Simulation summary

At the r2SCAN level, the copper aluminum sulfide CuAlS2 (P42/m) shows an E_f of -0.83 eV/atom. At the r2SCAN level, stannite Cu2HgGeS4 (I-42m) shows an E_f of -0.40 eV/atom. According to PBEsol, the indium bismuth arsenide In2BiAs (P-4m2) has an E_f of -0.03 eV/atom. At the SCAN level, the hafnium indium sulfide HfInS2 (R-3m) (remark: doubtful: it includes the strain energy of another functional's geometry) shows an E_f of -1.30 eV/atom.